Computed values

At the r²SCAN+rVV10 level, Cs1 La1 Te4 (P4/nbm) shows a bandgap pressure coefficient αP of -26.0 meV/GPa, a calculated slope of Eg versus the natural logarithm of volume of 0.71 eV and a B of 27.2 GPa. According to r2SCAN, In2 Sc5 Si1 (I4/mcm) has a closest Sc–Sc contact distance of 2.74 Å, a closest Si–Si contact distance of 2.74 Å, a nearest-neighbour bond length d(Sc–Si) of 2.86 Å and a nearest-neighbour bond length d(Sc–In) of 2.95 Å. At the r²SCAN+rVV10 level, the 121Sb Mössbauer spectrum of Ba1 Bi1 Li3 Sb2 Sr2 (Amm2) shows a Sb IS vs. InSb of 1.41 mm/s, a Mössbauer quadrupole coupling of antimony of 3.11 mm/s, a Vzz(Sb) of -7.10 ×10²¹ V/m² and a quadrupole asymmetry parameter for antimony of 0.49. At the HSE06 level, Cu1 La3 O6 (Cmc2₁) shows a calculated smallest direct band-gap energy Eg,dir of 2.21 eV. According to r2SCAN, Al1 Ga2 In1 (Pmmm) has a mean Bader basin volume V_Bader of In of 23.8 Å3, a mean Bader basin volume V_Bader of Ga of 20.7 Å3 and a mean Bader basin volume V_Bader of Al of 13.7 Å3. At the r²SCAN+U level, NaNi(SO₄)F·2H₂O (P2₁/m) shows a second-order elastic constant C44 of 22.0 GPa, a second-order elastic constant C55 of 26.0 GPa, a second-order elastic constant C66 of 25.9 GPa, a second-order elastic constant C15 of -12.8 GPa, a second-order elastic constant C25 of -10.3 GPa and a second-order elastic constant C35 of -8.6 GPa. At the r²SCAN+rVV10 level, Au2 Cs1 O2 Rb1 (Amm2) shows an energy above the convex hull of 72 meV/atom, an E_coh per atom of 3.36 eV/atom, a ρ of 6.36 g cm⁻³ and a ΔEf with SOC of -0.864 eV/atom. At the r²SCAN+rVV10 level, C₂H₁₂FeN₁₀O₆ (P1̄) shows a shear modulus of 12.3 GPa, a Young's modulus of 32.1 GPa, a Poisson's ratio (μ) of 0.31, a ρ of 1.96 g cm⁻³, a B of 17.4 GPa and an AU of 7.8. According to r2SCAN, Nb1 Ru2 V3 (Cmmm) has an E_form of -0.29 eV/atom. According to r²SCAN+U+rVV10, Mn₂ZrF₈·6H₂O (C2/c) has a max. atomic-sphere spin moment ms of 4.25 μB and a stabilization energy of the best altermagnetic state over the best competing magnetic state of -0.1 meV per magnetic atom. According to r²SCAN shifted to the HSE06 gap, K3PtIn3O8 (R-3m) has a refractive index in the long-wavelength limit of 1.93, an ion-clamped dielectric constant of 3.74, a n at 589 nm of 1.98, a long-wavelength birefringence of 0.145, a 589 nm birefringence of 0.165 and an Abbe number Vd of 26. At the HSE06 level, Ca4 O10 Ti3 (I4/mmm) shows a calculated band-gap energy of 3.39 eV. At the r²SCAN with spin–orbit coupling level, Ag5 Cl6 Li1 (C2/m) shows a SOC-induced valence-band spin splitting of 0.00 meV, a valence-band spin-splitting coefficient α of 0.00 eV Å, a SOC-induced conduction-band spin splitting of 0.00 meV and a linear spin-splitting coefficient of the conduction band of 0.00 eV Å. According to HSE06, CsK2ReO4 (I-4) has a calculated band-gap energy of 3.36 eV. At the r²SCAN+U level, F4 Fe1 Rb1 (P4/mbm) shows a m*_DOS (electrons) of 38 m_e, an effective density of states in the conduction band at 300 K of 5.8e+21 cm^-3, a CB1–CB2 separation within the CBM spin channel of 0.00 eV, a hole eff. mass of 5.5 m_e, a hole density-of-states effective mass of 9.9 m_e and a Nv at 300 K of 7.8e+20 cm^-3. At the r2SCAN level, EuMgPb2 (P4/mmm) shows a real part ε1 of the complex permittivity for 633 nm light of -13 and an absorptive part ε2 of the complex permittivity for 633 nm light of 13. According to r2SCAN, Ge2 La1 Y1 (Pmc2₁) has a plasma frequency ωp of 3.14 eV, an rms band velocity at the Fermi level of 4.23 ×10⁵ m/s, a λ × ρ0 of 21.8 ×10⁻¹⁶ Ω m², a minimum unscreened plasma frequency of 2.13 eV, a highest plasma frequency ωp in any direction of 4.43 eV and a product of resistivity and electron mean free path along the most favourable axis of 11.3 ×10⁻¹⁶ Ω m². At the r2SCAN level, Al1 Ga1 Sn2 Sr3 (Imm2) shows an absolute value of the nuclear quadrupole coupling constant of aluminum of 4.75 MHz and a highest pure quadrupole resonance frequency of aluminum of 1.41 MHz. At the r²SCAN+U level, LaYTi2O6 (Pmc21) shows a nearest-neighbour bond length d(Ti–O) of 2.01 Å, a nearest-neighbour bond length d(Y–O) of 2.25 Å and a nearest-neighbour bond length d(La–O) of 2.38 Å. According to r²SCAN+rVV10, Cu1 K1 Mn1 Te3 (P2₁/m) has a g(EF) of 0.47 per eV per atom. At the r2SCAN level, In1 Ir5 Ta4 (Pmmm) shows a ratio of absorption cross-section to particle volume for a small sphere suspended in water at wavelengths of 400 to 700 nm of 9.9 μm²/μm³ and a ratio of absorption cross-section to particle volume for a small sphere suspended in water at wavelengths of 700 to 1350 nm of 6.8 μm²/μm³. At the r²SCAN+rVV10 level, Bi2 Ca2 S1 Sc2 (I4/mmm) shows an absolute value of the nuclear quadrupole coupling constant of scandium of 35.0 MHz, a highest pure quadrupole resonance frequency of scandium of 7.39 MHz, a Vzz(Bi) of -11.4 ×10²¹ V/m², a quadrupole asymmetry parameter for bismuth of 0.00, an absolute value of the nuclear quadrupole coupling constant of bismuth of 117 MHz and a highest pure quadrupole resonance frequency of bismuth of 19.5 MHz. According to r²SCAN+U, CeCo2CmO6 (P21) has a size of the spin moment μS per curium atom with spin-orbit interaction included of 6.14 μB and a total spin magnetization with SOC of 5.83 μB per formula unit. At the HSE06 level, Pd2Te2Se (P21/m) shows a calculated electronic band gap Eg with SOC included of 0.00 eV.